Computed values

| crystal | system | theory | calculated band gap [eV] |
|---|---|---|---|
| Si3H | freestanding sheet, outermost H replaced by F | HSE | 1.58 |